First-principles data

ZrO₂:(Ga,V) in the polar Pca2₁ phase, on 9.38% and 9.38% of cation sites respectively (fully relaxed, single Zr₂₆Ga₃V₃O₆₄ SQS) was studied in DFT (PBEsol) (remark: not checked against measurements), where its tr(ε∞)/3 equals 5.75.
Within DFT-LDA, tetragonal (P42/nmc) Hf0.5Zr0.5O2 with C on 1.56% of the anion sites and compensating vacancies on 1.56% of the O sites (stress-free, one quasi-random Hf16Zr16CO62 cell) (remark: not checked against measurements; the cell is held, and may deform if free) is found to have a tr(ε∞)/3 of 5.56.